ScO (R-3m) / DFT (r2SCAN) / average net Bader charge per Sc atom 1.45 e / average net Bader charge per O atom -1.45 e
MgPt3B (R-3m) / DFT (r2SCAN) / average net Bader charge per Mg atom 1.63 e / average net Bader charge per Pt atom -0.70 e / average net Bader charge per B atom 0.48 e
Cs2PbF5 (Immm) / DFT (r2SCAN) / average net Bader charge per Cs atom 0.92 e / average net Bader charge per Pb atom 1.99 e / average net Bader charge per F atom -0.77 e
Sr3B6O11F2 (P2_1) / DFT (r2SCAN) / average net Bader charge per Sr atom 1.71 e / average net Bader charge per B atom 2.43 e / average net Bader charge per O atom -1.64 e / average net Bader charge per F atom -0.86 e
KAgMnBr4 (P2_1/m) / r2SCAN+U+rVV10 / average net Bader charge per K atom 0.87 e / average net Bader charge per Ag atom 0.51 e / average net Bader charge per Mn atom 1.29 e / average net Bader charge per Br atom -0.67 e
KLi2Au2As2 (R-3m) / DFT (r2SCAN) / average net Bader charge per K atom 0.80 e / average net Bader charge per Li atom 0.87 e / average net Bader charge per Au atom -0.64 e / average net Bader charge per As atom -0.63 e
Y7Rh2Pd2 (Imm2) / DFT (r2SCAN) / average net Bader charge per Y atom 1.39 e / average net Bader charge per Rh atom -2.72 e / average net Bader charge per Pd atom -2.16 e
InO (I4/mmm) / DFT (r2SCAN) / average net Bader charge per In atom 1.31 e / average net Bader charge per O atom -1.31 e
Hf2InN (R3m) / DFT (r2SCAN) / average net Bader charge per Hf atom 1.42 e / average net Bader charge per In atom -0.85 e / average net Bader charge per N atom -1.99 e
LiNpHfS4 (Imma) / DFT (r2SCAN) / average net Bader charge per Li atom 0.90 e / average net Bader charge per Np atom 1.91 e / average net Bader charge per Hf atom 2.25 e / average net Bader charge per S atom -1.27 e
Cs2MgNp2S6 (C2/m) / r2SCAN+rVV10 / average net Bader charge per Cs atom 0.82 e / average net Bader charge per Mg atom 1.71 e / average net Bader charge per Np atom 2.06 e / average net Bader charge per S atom -1.24 e
W3FeB3 (Cmcm) / DFT (r2SCAN) / average net Bader charge per W atom 0.84 e / average net Bader charge per Fe atom 0.04 e / average net Bader charge per B atom -0.85 e